Calculated properties

According to r2SCAN meta-GGA, alpha-MoGe2 has a ΔHf of -0.14 eV/atom. According to r2SCAN meta-GGA, NbAuSn2 intermetallic (Imma, No. 74) has a ΔHf of 0.03 eV/atom. At the r2SCAN meta-GGA level, manganese silver germanide (Mn5AgGe4) (P-3, No. 147) (remark: the magnetic order is undecided) shows a net magnetization of 1.54 μB per atom. According to r²SCAN+rVV10, silver gallium tin oxide (AgGaSnO2) (P-3m1, No. 164) has a ΔHf of -1.17 eV/atom. At the r²SCAN+rVV10 level, Zr2SiSe6 (P21/m) shows a net magnetization of 0.00 μB per atom. According to r²SCAN+U+rVV10, Bi2Fe2O5 (P-1) has a volume of 13.6 A^3/atom. According to r2SCAN meta-GGA, LaCoN (P42/mmc) has a ΔHf of -0.85 eV/atom. At the r2SCAN meta-GGA level, cobalt aluminum silicide (CoAlSi) (P21/m, No. 11) shows a crystallographic density Dx of 4.71 g/cm³, an energy above the convex hull of competing phases of 67 meV atom⁻¹, a cohesive energy per atom of 4.69 eV/atom and a Fermi-level density of states of 0.49 per eV per atom. At the r²SCAN+rVV10 level, NaZnBi intermetallic (Pnma, No. 62) shows a ΔHf of -0.27 eV/atom. At the r2SCAN meta-GGA level, titanium molybdenum silicide (TiMoSi2) (Pbam, No. 55) shows a ΔHf of -0.49 eV/atom. According to r²SCAN+U, nickel iridium oxide (Ni3IrO5) (C2/m, No. 12) has a crystallographic density Dx of 8.07 g/cm³ and an energy above the convex hull of competing phases of 155 meV atom⁻¹. According to r²SCAN+rVV10, zinc aluminum antimonide (Zn3AlSb3) (P-6m2, No. 187) has a volume of 24.7 A^3/atom. At the r2SCAN meta-GGA level, GdAlO2 (P21/m) shows a net magnetization of 0.00 μB per atom. At the r²SCAN+rVV10 level, ScAg3GaBi3 intermetallic (P4/nmm, No. 129) shows a volume of 22.8 A^3/atom. At the r²SCAN+rVV10 level, ScZr2NbFe8 (R3m) shows a ΔHf of -0.15 eV/atom. At the r²SCAN+rVV10 level, copper tin oxide (Cu2Sn2O5) (P-1, No. 2) shows a calculated direct band gap of 0.43 eV.